crystal & symmetry & case & method & result \\
\hline
MnNiMg14O16 & Pmmm & - & r²SCAN+U shifted to the HSE06 gap & na(589 nm) 1.76; b-axis refractive index at 589 nm 1.79; refractive index for 589 nm light polarised parallel to the c-axis 1.74 \\
ZnAgZr4 & P4/mmm & - & r2SCAN meta-GGA & D(EF) 0.81 per eV per atom \\
SnPd4Y & C2/m & - & r2SCAN meta-GGA & average Y Bader charge 1.72 e; average Pd Bader charge -0.56 e; average Sn Bader charge 0.51 e \\
Tl3CeSb2Se6 & C2/m & 121Sb Mössbauer spectrum & r²SCAN+rVV10 & Sb IS vs. InSb -7.86 mm/s; Mössbauer quadrupole coupling of antimony 0.91 mm/s; electric field gradient (EFG) Vzz at antimony nuclei -2.07 ×10²¹ V/m²; antimony electric field gradient (EFG) asymmetry parameter 0.26 \\
uraninite (UO2) & - & - & r²SCAN+U & absolute value of the spin moment μS at the U site (SOC included) 1.61 μB \\
Ga5Y3 & Cmcm & - & r2SCAN meta-GGA & volume-normalised absorption cross-section of a small spherical particle in water over 400–700 nm 16 μm²/μm³; volume-normalised absorption cross-section of a small spherical particle in water over 700–1350 nm 5.7 μm²/μm³ \\
Pd2SrS3 & P41212 & - & r2SCAN meta-GGA & first-neighbor distance r(Pd–S) 2.27 Å; first-neighbor distance r(Sr–S) 3.03 Å \\
IrNi2TlO6 & R3 & - & r²SCAN+U & D(EF) 0.18 per eV per atom \\
La3IO8 & Cmcm & - & r2SCAN meta-GGA & cell volume per atom 14 Å3/atom \\
Al2Ir & Cmcm & - & r2SCAN meta-GGA & E_f -0.9 eV per atom \\
ZrNiAl-type AlPdEr & - & - & r2SCAN meta-GGA & average volume of erbium atoms by Bader partitioning 15.9 Å^3; average volume of palladium atoms by Bader partitioning 28.1 Å^3; average volume of aluminum atoms by Bader partitioning 13.9 Å^3 \\
PdNbS2 & P63/mmc & - & r2SCAN meta-GGA & CIE L* 64; color coordinate a* 3; yellowness (b*) 2; C* value in CIELAB color space 4 \\